Simulation summary

Sr6Ge5N2 [Pmmn] by r²SCAN → avg. Bader charge (Sr) 1.37 e, avg. Bader charge (Ge) -0.91 e, avg. Bader charge (N) -1.82 e
LaCmO2Cl2 [P4mm] by r²SCAN → avg. Bader charge (La) 2.13 e, Bader partial charge averaged over Cm sites 2.10 e, avg. Bader charge (O) -1.33 e, avg. Bader charge (Cl) -0.78 e
Ti2NbGa [P4/mmm] by r²SCAN → avg. Bader charge (Ti) 0.91 e, avg. Bader charge (Nb) -0.47 e, avg. Bader charge (Ga) -1.35 e
PrFeGe3 [I4mm] by r²SCAN → avg. Bader charge (Pr) 1.55 e, avg. Bader charge (Fe) -0.19 e, avg. Bader charge (Ge) -0.45 e
Li3Pb2Br7 [Cmc21] by r2SCAN+rVV10 → avg. Bader charge (Li) 0.91 e, avg. Bader charge (Pb) 1.21 e, avg. Bader charge (Br) -0.73 e
C12H16N6O6 [P21/c] by r2SCAN+rVV10 → avg. Bader charge (C) 0.62 e, avg. Bader charge (H) 0.08 e, avg. Bader charge (O) -0.72 e, avg. Bader charge (N) -0.74 e
Ra2Cu2Cm2Ti2O11 [P4/mmm] by r2SCAN+U → avg. Bader charge (Ra) 1.62 e, avg. Bader charge (Cu) 1.08 e, Bader partial charge averaged over Cm sites 2.14 e, avg. Bader charge (Ti) 2.37 e, avg. Bader charge (O) -1.31 e
perovskite GdGaO3 by r²SCAN → avg. Bader charge (Gd) 2.17 e, avg. Bader charge (Ga) 1.99 e, avg. Bader charge (O) -1.39 e
TiPdPt2 [P4/mmm] by r²SCAN → avg. Bader charge (Ti) 1.67 e, avg. Bader charge (Pd) -0.28 e, avg. Bader charge (Pt) -0.70 e
TiVGa [P4/nmm] by r²SCAN → avg. Bader charge (V) 0.40 e, avg. Bader charge (Ga) -1.01 e
K2Hg2HfI6 [C2/m] by r2SCAN+rVV10 → avg. Bader charge (K) 0.84 e, avg. Bader charge (Hg) -0.04 e, avg. Bader charge (Hf) 2.08 e, avg. Bader charge (I) -0.61 e
Ca3Ir [Cmcm] by r2SCAN+rVV10 → avg. Bader charge (Ca) 1.08 e, avg. Bader charge (Ir) -3.23 e
Ir3ZnGa2 [P4/mmm] by r²SCAN → avg. Bader charge (Ir) -0.82 e, avg. Bader charge (Zn) 0.64 e, avg. Bader charge (Ga) 0.92 e
U3Fe4Ge4 [Immm] by r²SCAN → avg. Bader charge (U) 1.31 e, avg. Bader charge (Fe) -0.01 e, avg. Bader charge (Ge) -0.97 e
Ba4La2RuSbO12 [C2/m] by r²SCAN → avg. Bader charge (Ba) 1.58 e, avg. Bader charge (La) 2.09 e, avg. Bader charge (Ru) 2.14 e, avg. Bader charge (Sb) 3.03 e, avg. Bader charge (O) -1.31 e
Y6Pt5Au [Cmmm] by r²SCAN → avg. Bader charge (Y) 1.75 e, avg. Bader charge (Pt) -1.81 e, avg. Bader charge (Au) -1.48 e
TcHICl6 [P1] by r2SCAN+rVV10 → avg. Bader charge (Tc) 1.68 e, avg. Bader charge (H) 0.42 e, avg. Bader charge (I) 0.40 e, avg. Bader charge (Cl) -0.42 e
CaPt7Sb2P2 [I4/mmm] by r²SCAN → avg. Bader charge (Ca) 1.34 e, avg. Bader charge (Pt) -0.48 e, avg. Bader charge (Sb) 0.66 e, avg. Bader charge (P) 0.35 e
Li4PtIrO6 [C2] by r²SCAN → avg. Bader charge (Li) 0.91 e, avg. Bader charge (Pt) 1.52 e, avg. Bader charge (Ir) 1.69 e, avg. Bader charge (O) -1.14 e
Ba2ThF8 [I4/mmm] by r²SCAN → avg. Bader charge (Ba) 1.75 e, avg. Bader charge (Th) 3.01 e, avg. Bader charge (F) -0.81 e
Sc12Ni6Al [Im-3] by r²SCAN → avg. Bader charge (Sc) 1.25 e, avg. Bader charge (Ni) -1.90 e, avg. Bader charge (Al) -2.67 e
In2Sn3Bi2 [Pnnm] by r2SCAN+rVV10 → avg. Bader charge (In) 0.18 e, avg. Bader charge (Sn) -0.07 e, avg. Bader charge (Bi) -0.07 e
MnFeAl2 [I4/mmm] by r²SCAN → avg. Bader charge (Mn) -0.35 e, avg. Bader charge (Fe) -0.98 e, avg. Bader charge (Al) 0.66 e
V4W2Zn3C3 [C2/c] by r²SCAN → avg. Bader charge (V) 1.22 e, avg. Bader charge (W) 0.86 e, avg. Bader charge (Zn) -0.43 e, avg. Bader charge (C) -1.77 e